{"formula": "K3AlF6", "sg": "Fm-3m", "xc": "r²SCAN, of the electrons alone, at long wavelengths", "refractive index": 1.380, "birefringence": 0.000, "expt.": "K3AlF6 (I41/a): refractive index = 1.377 (at 589 nm)"}
{"formula": "K3GaF6 (potassium hexafluorogallate)", "sg": "Fm-3m", "xc": "r²SCAN, of the electrons alone, at long wavelengths", "refractive index": 1.400, "birefringence": 0.000}
{"formula": "YCuZnP2", "sg": "P3m1", "xc": "r²SCAN, of the electrons alone, at long wavelengths", "refractive index": 3.950, "birefringence": 0.167}